First-principles data

According to GGA-PBEsol, Ag2CuSnSe4 [I-4] has a density of states within about 0.2 eV of the Fermi level of 0.560 states/eV per atom.
At the GGA-PBEsol level, Zn$_3$Sb$_2$ (zinc antimonide) [P-3m1, No. 164] shows a density of states within about 0.2 eV of the Fermi level of 0.315 states/eV per atom.
According to BEEF-vdW, Hf$_2$Zr$_2$O (hafnium zirconium oxide) [P4/mmm, No. 123] has a density of states within about 0.2 eV of the Fermi level of 0.757 states/eV per atom, a shear modulus (Hill average) of 71.74 GPa, a Young's modulus (Hill average) of 182.5 GPa, an elastic constant C11 of 206.6 GPa, an elastic constant C12 of 90.58 GPa and an elastic constant C13 of 101.0 GPa.
At the r2SCAN meta-GGA level, La$_4$CoAg$_2$ intermetallic [C2/m, No. 12] (under an applied pressure of 8 GPa) (remark: doubtful: the average over energy may be far from the value at the Fermi level itself, and can even change the other way) shows a density of states within about 0.2 eV of the Fermi level of 0.864 states/eV per atom.
At the GGA-PBEsol level, Sc4O [Cmce] shows a density of states within about 0.2 eV of the Fermi level of 1.587 states/eV per atom.
At the AM05 level, Co$_2$Se$_3$ (cobalt selenide) [P2$_1$/m, No. 11] (uniaxial [001] strain of +1%, laterally clamped) shows a density of states within about 0.2 eV of the Fermi level of 0.756 states/eV per atom.
According to AM05, La$_2$Pt$_4$InPb$_3$ intermetallic [P-4m2, No. 115] (constrained to the La$_2$Pt$_4$InSn$_3$ lattice) (remark: doubtful) has a density of states within about 0.2 eV of the Fermi level of 0.547 states/eV per atom.
At the HSE06 hybrid DFT level, CoNi$_4$ intermetallic [I4/mmm, No. 139] (constrained to the RhNi$_4$ lattice) shows a density of states within about 0.2 eV of the Fermi level of 0.423 states/eV per atom, a spin polarisation near the Fermi level of -58.02 % and a largest spin moment on one atom of 2.179 μB.
At the r2SCAN-L level, BaSrRhSn intermetallic [R3m, No. 160] shows a density of states within about 0.2 eV of the Fermi level of 1.053 states/eV per atom and a mean Fermi velocity of 2.757 10⁵ m/s.
According to r2SCAN meta-GGA, Ru$_4$Pt$_3$ intermetallic [Imm2, No. 44] has a density of states within about 0.2 eV of the Fermi level of 1.013 states/eV per atom.
According to r2SCAN+rVV10, NbBSe [R-3m, No. 166] has a density of states within about 0.2 eV of the Fermi level of 0.220 states/eV per atom.
According to GGA-PBEsol, Ti$_2$TaVN$_2$ (titanium tantalum vanadium nitride) [P4mm, No. 99] (-1.5% (100) biaxial strain, out-of-plane dimension fixed) has a density of states within about 0.2 eV of the Fermi level of 0.464 states/eV per atom, an energy relative to the unstrained cell of 9.959 meV/atom and a mean in-plane stress, positive in tension of -9.086 GPa.
According to HSE06 hybrid DFT, InZrCu$_4$ intermetallic [F-43m, No. 216] has a density of states within about 0.2 eV of the Fermi level of 0.436 states/eV per atom.
According to BLYP, Nb8Ag [I4/mmm] has a density of states within about 0.2 eV of the Fermi level of 1.002 states/eV per atom.
According to r2SCAN meta-GGA, ZrTaMo$_6$ intermetallic [Amm2, No. 38] (remark: doubtful) has a density of states within about 0.2 eV of the Fermi level of 0.490 states/eV per atom.
According to GGA-PBEsol, Y$_2$Al$_3$Si$_2$ (yttrium aluminum silicide) [C2/m, No. 12] (-3.6% (100) biaxial strain, out-of-plane dimension fixed) has a density of states within about 0.2 eV of the Fermi level of 0.292 states/eV per atom, an energy relative to the unstrained cell of 39.23 meV/atom and a mean in-plane stress, positive in tension of -10.14 GPa.